Computed values

Sr6SnGeO2 (Imm2, No. 44) | DFT-PBEsol | energy of mixing from Sr3GeO and Sr3SnO in the Imma structure 6.842 meV/atom | highest zone-centre vibration of the computed cell 334.8 cm⁻¹